DFT results

formula, system, functional, remark, shortest bond length Sn-O [Å], longest bond length Sn-O [Å], bond length Sn-O (to the adsorbate) [Å]
"hydroxylated rutile SnO2(110), 4.7 OH_t and 4.7 OH_b per nm²", "surface Sn atom (bonded to 5 O, and to O of the adsorbate; 1.9 Å below the adsorbate-free surface's top heavy atom) beside the adsorbed product of the step OH* + H2O2 → OOH* + H2O, coverage 0.78 per nm²", r2SCAN+rVV10, the product may have lower forms, 2.06, 2.09, 2.05